Calculated properties

PET-OMat-S (machine-learned potential) run on KNa2P (Pmmn) finished: shear modulus (VRH average) = 9.78 GPa, Young's modulus (Voigt–Reuss–Hill average) = 24.27 GPa, ν (Hill average) = 0.241, longitudinal sound velocity v_l (polycrystalline) = 4.134 km/s, transverse sound velocity v_t of the polycrystalline aggregate = 2.416 km/s, θ_D^el = 260.4 K
PET-OMAD-S (machine-learned potential) run on IrAsTe (P21/c) finished: shear modulus (VRH average) = 72.13 GPa, Young's modulus (Voigt–Reuss–Hill average) = 183.5 GPa, ν (Hill average) = 0.272, longitudinal sound velocity v_l (polycrystalline) = 4.652 km/s, transverse sound velocity v_t of the polycrystalline aggregate = 2.603 km/s, θ_D^el = 315.1 K
LDA run on In3AlGa2Sb6 (P31m) finished: shear modulus (VRH average) = 25.99 GPa, Young's modulus (Voigt–Reuss–Hill average) = 66.39 GPa, frequency of the highest optical mode at Γ in the computed cell = 296.7 1/cm, enthalpy of mixing ΔH_mix from the P3m1 end members InGaSb2 and InAlSb2 = 1.411 meV atom⁻¹, ν (Hill average) = 0.277, empirical Vickers hardness estimate = 3.925 GPa
MACE-MPA-0 (machine-learned potential) run on Sc4Pd2CuIn (R-3m) finished: shear modulus (VRH average) = 31.28 GPa, Young's modulus (Voigt–Reuss–Hill average) = 82.65 GPa, second-order elastic constant C11 = 127.1 GPa, second-order elastic constant C12 = 59.88 GPa, second-order elastic constant C13 = 46.06 GPa, second-order elastic constant C33 = 135.6 GPa